Calculated properties

## stephanite (Ag<sub>5</sub>SbS<sub>4</sub>), Pb<sub>Sb</sub>, on 1 of 4 sublattice sites
optB88-vdW results
remark: doubtful: it includes the strain energy of another functional's geometry
substitution energy E<sub>sub</sub>: -0.03 eV